At the r2SCAN meta-GGA level, orthorhombic AuNbTiMn in Cmm2 shows a density of states within about 0.4 eV of the Fermi level of 0.693 states/eV per atom, a spin polarisation near the Fermi level of -26.41 % and a largest spin moment on one atom of 3.640 μB. At the HSE06 hybrid DFT level, monoclinic Ga3InSc2N6 in Pm shows a volume of 11 Å³ per atom. According to DFT-LDA, gamma-tellurium dioxide (+3% [010]/[001] shear strain) (remark: doubtful: it relaxed to a cell whose proportions differ from the given one's by over 8%) has a calculated band gap of 2.9 eV. In experiments on unstrained TeO2 (α, P41212), the optical gap is 3.75 eV. According to PBEsol+SOC, rhombohedral MnCaF6 in R-3 (-4.5% uniaxial deformation along [0001]) has a largest spin moment on one atom of 2.667 μB and a largest orbital moment on one atom, in size of 0.025 μB. At the HSE06 hybrid DFT level, tetragonal In3NaP2Te2 in P-4m2 shows a formation energy of -0.5 eV per atom. At the r2SCAN meta-GGA level, Zr2TiPd2In3 in Amm2 shows a volume of 20 Å³ per atom. At the rSCAN level, tetragonal NbCaNO2 in P4mm shows a volume of 14 Å³ per atom. According to PET-OMAD-S (machine-learned potential), trigonal SnGe2STe2 in P3m1 (1 GPa) has a mean lattice thermal conductivity at 300 K of 1.582 W/(m K), a lattice thermal conductivity across the c axis at 300 K of 1.590 W/(m K), a lattice thermal conductivity along the c axis at 300 K of 1.566 W/(m K) and a mean lattice thermal conductivity at 300 K with a single isotope of each element of 1.591 W/(m K).